RPBE predicts that off-center N on Si's site in Ru2Si in Pnma (remark: not checked against measurements) has a formation energy relative to the most stable N site in the extreme Ru-rich limit, where a native defect has zero formation energy of 0.08 eV, a formation energy relative to the most stable N site in the extreme Si-rich limit, where a native defect has zero formation energy of 1.38 eV and a formation energy relative to the most stable N site, at the midpoint of the chemical potential range of 0.73 eV. RPBE predicts that interstitial N next to a vacancy of Al in PtAl2 in Fm-3m (remark: not checked against measurements; a lower pair with a displaced host atom isn't counted; only metastable, as the same atoms are lower as a pair) has a formation energy relative to the most stable N site in the extreme Pt-rich limit, where a native defect has zero formation energy of 1.57 eV, a formation energy relative to the most stable N site in the extreme Al-rich limit, where a native defect has zero formation energy of 3.31 eV and a formation energy relative to the most stable N site, at the midpoint of the chemical potential range of 2.26 eV.